First-principles data

LiGaO2 (lithium gallate) (Cmmm) | DFT-PBE | energy of formation: -2.0 eV per atom
Hf4Nb (P-3m1) | DFT-PBE | density of states within about 0.2 eV of the Fermi level: 0.863 states/eV per atom
Nb (niobium), at 3 GPa | DFT-PBEsol | lattice constant a: 3.254 Å | density: 8.959 g/cm³ | mean distance to the nearest neighbour: 2.818 Å | shortest distance from Nb to its first shell of neighbours: 2.818 Å | longest distance from Nb to its first shell of neighbours: 2.818 Å | change in volume: -1.544 % [experimental value: Nb (bcc, Im-3m) at ambient pressure: a = 3.29 Å; Nb (cubic, Im-3m) at ambient pressure: density 8.57 g/cm³ (298 K)]
ordered Hf0.25Ti0.75O2 (P2/m), -1.2% biaxial strain in the (001) plane | DFT-PBE | longest distance from Ti to its first shell of neighbours: 1.993 Å | strain normal to the (001) plane: 1.452 %